DFT results

According to HSE06 ΔSCF on r2SCAN geometries, an O atom (neighbours In at 2.15 Å (which has 5 O), In at 2.16 Å (6 O), In at 2.16 Å (6 O), In at 2.33 Å (6 O); 2.38 Å from the defect) at interstitial H (charge -1; as H on metal; nearest metals In at 1.7 Å, In at 2.2 Å, In at 2.6 Å, In at 2.8 Å and In at 2.9 Å) in amorphous form of In2O3 (remark: not checked against measurements; a learned potential made the glass; usually not the lowest form at this charge; without the cell's charged background, about 0.2 eV higher per unit of positive charge) has a XPS chemical shift ΔEb of the O 1s level relative to its mean in the defect-free film of -0.31 eV.
At the r2SCAN ΔSCF on r2SCAN+rVV10 geometries level, an O atom (in C11H19O2; bonded to C, and to Hf of the surface; accepting an H bond from O; one of 2 alike) of reacted 2,2,6,6-tetramethyl-3,5-heptanedione (enol) (split into C11H19O2 (on Hf) and H (on O)) on hydroxylated monoclinic HfO2(-111), with 2.3 terminal OH and 2.3 bridging OH per nm² (coverage 0.57 per nm²) (remark: not checked against measurements; other products may be lower) shows a core-level O 1s binding-energy shift (relative to O bonded to C in gaseous Hthd) of -0.31 eV, an initial-state part of the O 1s shift (relative to O bonded to C in gaseous Hthd) of 0.83 eV and a final-state (screening) part of the O 1s shift (relative to O bonded to C in gaseous Hthd) of -1.14 eV.
At the r2SCAN ΔSCF on r2SCAN+rVV10 geometries level, an O atom (in Cl3HMoO2; bonded to O and Mo) of the adsorbed product of the step O-MoCl4* + H2O2 → O-MoCl3(OOH)* + HCl (earlier: MoCl5 binds at O-H and loses Cl as HCl) on hydroxylated α-cristobalite SiO2(101) (single silanols, 4.9 OH/nm²) (coverage 0.61 per nm²) (remark: not checked against measurements; the product may have lower forms; less sure, as electrons probably drifted into a level that the hole pulls down) shows a chemical shift ΔEb of the O 1s photoelectron line, referred to O attached to H and a second O in gas-phase H2O2 of -1.66 eV and a ΔEFS(O 1s) relative to O bonded to H and O in gas-phase H2O2 of -3.20 eV.